Computed values

r2SCAN shifted to the HSE06 gap run on KSb4F13 in I-4, No. 82 finished: refractive index at 589 nm (across c) = 1.65, refractive index at 589 nm (along c) = 1.68
r2SCAN run on Lu2PuO6 in Immm, No. 71 finished: energy above hull = 45 meV/atom, cohesive energy = 6.55 eV/atom, density = 10.62 g/cm³, formation energy with spin-orbit coupling = -3.380 eV/atom